Calculated properties

- Al₄Ga₃N₇ in Cm, Ge atom occupying a Ga lattice site (site 1 of 3), 1 out of 6: HSE06 ΔE_sub 2.82 eV
- Pd₈Fe in I4/mmm: HSE06 calculated electronic band gap 0.00 eV
- Y8C4Bi in C2/m: PBEsol (remark: without LO-TO splitting) highest phonon wavenumber at q = 0 (without LO–TO splitting) 464 cm-1
- SnAuPd₄(100) surface in C2/m, 12.5 Å thick layer: r2SCAN+SOC density of states within about 0.2 eV of the Fermi energy 0.419 states/eV per atom
- NiMn₃(101̄0) surface in P6₃/mmc, 8.5 Å thick layer: r2SCAN surface energy 2.99 J m-2
- In₃Ni₂ in P3̄m1, Na atom occupying an In lattice site (11-fold site), 1 out of 27: PBEsol density of states within about 0.4 eV of the Fermi energy 0.355 states/eV per atom
- AlGa₅Co₆(010) surface in Cmmm, 12.0 Å thick layer: PET-OMat-S (machine-learned potential) surface energy 1.37 J m-2
- RuPdSrGe₂ in I4̄m2: optB88-vdW (remark: doubtful: it includes the strain energy of another functional's geometry) formation enthalpy -0.53 eV per atom
- CuLaMgP₂(112̄0) surface in P3m1, 4.1 Å thick layer: PBEsol calculated electronic band gap 1.07 eV
- TlLi₂Cl₃, (010)-oriented film, film thickness ~8 Å, plane indexed on the ordered lattice, Cs replacing the outermost Tl atoms: GW (G0W0@r2SCAN) (remark: doubtful) calculated electronic band gap 7.16 eV
- TaSi2 in P3112: r2SCAN density of states within about 0.4 eV of the Fermi energy 0.284 states/eV per atom
- Pt₃Te₈(0001) surface in R3̄, 3.6 Å thick layer: rVV10 E_vac − EF 4.08 eV